Computed values

Mo17O47 in P1; r2SCAN+U; avg. Bader vol. (Mo) 9.2 Å³; avg. Bader vol. (O) 14.2 Å³
Ge2NOSr6 in P21/c; r2SCAN+rVV10; avg. Bader vol. (Sr) 20.4 Å³; avg. Bader vol. (Ge) 50.9 Å³; avg. Bader vol. (O) 16.8 Å³; avg. Bader vol. (N) 19.4 Å³
Cu2Pd8Te in C2/m; r²SCAN; avg. Bader vol. (Pd) 15.5 Å³; avg. Bader vol. (Cu) 11.4 Å³; avg. Bader vol. (Te) 17.8 Å³
Ba7AgGa5Se15 in P31c; r2SCAN+rVV10; avg. Bader vol. (Ag) 24.4 Å³; avg. Bader vol. (Ba) 28.1 Å³; avg. Bader vol. (Ga) 13.8 Å³; avg. Bader vol. (Se) 34.8 Å³
Ga3Hf3Sb3Ti7 in P-62m; r²SCAN; avg. Bader vol. (Hf) 18.7 Å³; avg. Bader vol. (Ti) 12.5 Å³; avg. Bader vol. (Ga) 22.9 Å³; avg. Bader vol. (Sb) 27.2 Å³
AlO3Sb in P212121; r2SCAN+rVV10; avg. Bader vol. (Al) 3.6 Å³; avg. Bader vol. (Sb) 21.3 Å³; avg. Bader vol. (O) 16.9 Å³
FeGa3La4O12 in P-1; r2SCAN+U; avg. Bader vol. (La) 17.3 Å³; avg. Bader vol. (Fe) 7.2 Å³; avg. Bader vol. (Ga) 6.7 Å³; avg. Bader vol. (O) 11.8 Å³
BaCu2S2 in I4/mmm; r²SCAN; avg. Bader vol. (Ba) 24.9 Å³; avg. Bader vol. (Cu) 12.5 Å³; avg. Bader vol. (S) 22.8 Å³